With r2SCAN on HSE06 geometries, we obtain for the C_N-Si_Al associate in wurtzite AlN [P63mc] (charge +1, spin 1/2, about Cs symmetry, nucleus: N with 4 Al at 1.88 to 1.91 Å, 3.02 Å from the atom with the most spin, mean of 2 alike) a ¹⁴N NQCC of 0.30 MHz and a spin-up minus spin-down electron count in the atom's Voronoi cell of 0.054 electrons.

Calculations on Cd on Ga's site next to Sc on Ga's site in wurtzite GaN [P63mc] (charge 0, spin 1/2, about Cs symmetry, nucleus: N with 2 Ga at 1.89 Å, 1 Sc at 2.04 Å and 1 Cd at 2.14 Å, 3.49 Å from the atom with the most spin) with r2SCAN on HSE06 geometries yield a ¹⁴N NQCC of -1.25 MHz and a spin-up minus spin-down electron count in the atom's Voronoi cell of 0.057 electrons.

With r2SCAN on HSE06 geometries, we obtain for the Hf_Si-O_i associate in beta-Si3N4 [P63/m] (charge -1, spin 1/2, about C1 symmetry, nucleus: N with 2 Si at 1.68 to 1.69 Å and 1 Hf at 2.02 Å, 2.63 Å from the atom with the most spin) (remark: this charge is never the stable one) a ¹⁴N NQCC of 1.74 MHz and a spin-up minus spin-down electron count in the atom's Voronoi cell of 0.009 electrons.

Calculations on C on N's site next to Mg on B's site in BN [F-43m] (charge +1, spin 1/2, about C1 symmetry, nucleus: N with 4 B at 1.55 to 1.58 Å, 2.39 Å from the atom with the most spin) with r2SCAN on HSE06 geometries (remark: probably depends on the cell's size) yield a ¹⁴N NQCC of 0.34 MHz and a spin-up minus spin-down electron count in the atom's Voronoi cell of 0.049 electrons.